Calculated properties

| Compound | Case | Method | Remark | Transition level above valence band of amorphous HfO2 (+1/-1) [eV] |
|---|---|---|---|---|
| interstitial H near the a-HfO$_2$/a-SiO$_2$ interface | amorphous SiO$_2$ layer, 0.8 Å away from interface 1, bonded to 1 oxygen when the charge is +1 and to 1 hafnium when it is -1 | TASK | one site in one model; includes a wider rearrangement of the stack; not converged with the cell's size; the same calculation in HSE06 missed its lab check | 3.09 |